CaPd2GeSi [P4/nmm], neutral Ca vacancy, 30-atom cell; r2SCAN; mean radial shift ⟨Δr⟩ of the defect's first neighbours (negative if inward) -0.018 Å; largest displacement magnitude among host-lattice atoms 0.042 Å
CaNiGa4 [No. 51], neutral Ga vacancy (VGa) (next to 2 Ca, 8 Ga and 2 Ni), 24-atom simulation cell; PBEsol; mean radial shift ⟨Δr⟩ of the defect's first neighbours (negative if inward) -0.096 Å; largest displacement magnitude among host-lattice atoms 0.357 Å
InCrFBr2 [No. 123], neutral Cr vacancy (VCr), 30-atom simulation cell; r2SCAN; mean radial shift ⟨Δr⟩ of the defect's first neighbours (negative if inward) 0.188 Å; largest displacement magnitude among host-lattice atoms 0.225 Å
Al2Te2ClBr [No. 8], neutral Al vacancy (VAl) (next to 1 Br), 36-atom simulation cell; r2SCAN+D3(BJ); mean radial shift ⟨Δr⟩ of the defect's first neighbours (negative if inward) -1.389 Å; largest displacement magnitude among host-lattice atoms 1.905 Å